C at the Σ3 (112)[1-10] symmetric tilt grain boundary in fcc Rh (interstitial, 1.41 solute atoms per nm²) was studied in r2SCAN meta-GGA, where its shortest carbon-rhodium distance equals 2.01 Å, its Bader-analysis charge state of the carbon solute (negative = electrons gained) equals -0.56 e and its solute-induced expansion normal to the boundary (relative to the clean boundary) equals 0.05 Å.